Simulation summary

Y3Al3Cr2O12 (Ia-3d), temperature: 600 / Boltzmann equation in r2SCAN / ⟨Γ/ω⟩ (phonon BTE, r2SCAN, 600 K): 2.50 %
Cr<sub>2</sub>SiO<sub>5</sub> (I4<sub>1</sub>/amd), temperature: 600 / Boltzmann equation in r2SCAN / ⟨Γ/ω⟩ (phonon BTE, r2SCAN, 600 K): 2.00 % / fraction of the phonon thermal conductivity carried by interband tunneling at 600 K (r2SCAN BTE): 6.91 %